Simulation summary

compound & theory & result \\
\hline
ZrN on 1.9 nm HfO2 and 0.7 nm SiO2, oxygen plane with 3 N, contact plane with 4 Ga & PBEsol interface line-up with HSE06 oxide band edges & effective work function 4.91 eV \\
thortveitite-type Y2Si2O7 & DFT-r2SCAN & computed least direct gap 5.46 eV \\